Computed values

1. WMo2S3Se3 (Cm): GLLB-SC harmonic average of the effective mass of holes over crystal directions 0.791 m_e
2. SnO (Pmn21), sheet, 2 layers: GLLB-SC harmonic average of the effective mass of holes over crystal directions 3.515 m_e
3. Ga<sub>2</sub>AlB<sub>3</sub>N<sub>3</sub>As<sub>3</sub> (#189): PBEsol+D3(BJ) harmonic average of the effective mass of holes over crystal directions 0.190 m_e
4. TiMgO<sub>3</sub> (#155): DFT (PBEsol) (remark: doubtful) harmonic average of the effective mass of holes over crystal directions 1.149 m_e
5. SnCSi<sub>22</sub> (#38): DFT (PBEsol) (remark: doubtful: the gap is so narrow that the bands may be inverted) harmonic average of the effective mass of holes over crystal directions 0.256 m_e
6. TiSiC2 (P3m1): revPBE harmonic average of the effective mass of holes over crystal directions 1.728 m_e
7. Ga<sub>2</sub>In<sub>4</sub>TeSe<sub>5</sub> (#8): PBE+D4 harmonic average of the effective mass of holes over crystal directions 0.154 m_e
8. In4AlP2As3 (I-4m2): r2SCAN+D3(BJ) harmonic average of the effective mass of holes over crystal directions 0.148 m_e
9. MoCaSr<sub>2</sub>O<sub>6</sub> (#225): r2SCAN meta-GGA (remark: doubtful) harmonic average of the effective mass of holes over crystal directions 1.590 m_e
10. BiTlSeTe (#160): DFT (PBE) (remark: doubtful: the gap is so narrow that the bands may be inverted) harmonic average of the effective mass of holes over crystal directions 0.115 m_e
11. Lu2AlGaO6 (R3): DFT (PBEsol) harmonic average of the effective mass of holes over crystal directions 2.207 m_e, enthalpy of mixing ΔH<sub>mix</sub> from the R3c end members LuAlO<sub>3</sub> and LuGaO<sub>3</sub> 13.02 meV/atom
12. Hf<sub>2</sub>SrBaO<sub>6</sub> (#123): DFT (PBE) (remark: doubtful) harmonic average of the effective mass of holes over crystal directions 1.270 m_e
13. BaAg2HfO4 (C2/m): DFT (PBEsol) (remark: doubtful) harmonic average of the effective mass of holes over crystal directions 1.330 m_e
14. GaInCuLiO<sub>4</sub> (#156): r2SCAN meta-GGA (remark: doubtful) harmonic average of the effective mass of holes over crystal directions 4.495 m_e
15. WMoS2Se2 (Cm), sheet, 3 layers: PBE+D3(BJ) harmonic average of the effective mass of holes over crystal directions 0.944 m_e
16. HgCd<sub>2</sub>Mg<sub>2</sub>Se<sub>5</sub> (#5): vdW-DF-cx harmonic average of the effective mass of holes over crystal directions 0.329 m_e
17. Cd<sub>2</sub>MgCl<sub>6</sub> (#162): PBE+D3(BJ) (remark: doubtful) harmonic average of the effective mass of holes over crystal directions 1.919 m_e
18. KNaTaNbO6 (Pmmm): DFT (PBE) (remark: doubtful) harmonic average of the effective mass of holes over crystal directions 1.579 m_e
19. TiZrPbSrO<sub>6</sub> (#6): DFT (PBEsol) (remark: doubtful) harmonic average of the effective mass of holes over crystal directions 1.700 m_e
20. WCu<sub>2</sub>S<sub>2</sub>Se<sub>2</sub> (#42): PBE+D3(BJ) harmonic average of the effective mass of holes over crystal directions 0.700 m_e
21. Al2GaInO6 (R3): DFT (PBE) (remark: doubtful) harmonic average of the effective mass of holes over crystal directions 1.716 m_e
22. SnSiO<sub>4</sub> (#3): DFT (PBE) (remark: doubtful) harmonic average of the effective mass of holes over crystal directions 3.516 m_e
23. WSSe (R3m), sheet, 2 layers: DFT (PBEsol) harmonic average of the effective mass of holes over crystal directions 1.089 m_e
24. Lu<sub>2</sub>Y<sub>2</sub>SO<sub>5</sub> (#5): DFT (PBE) (remark: doubtful) harmonic average of the effective mass of holes over crystal directions 1.608 m_e